{"formula": "Ag16CuHg8Sn7Se8S24", "sg": "Cm", "xc": "r²SCAN+rVV10", "density [g/cm³]": 5.92, "energy above competing phases [meV/atom]": 50, "cohesive energy [eV/atom]": 3.07, "states at Fermi level [per eV per atom]": 0.24}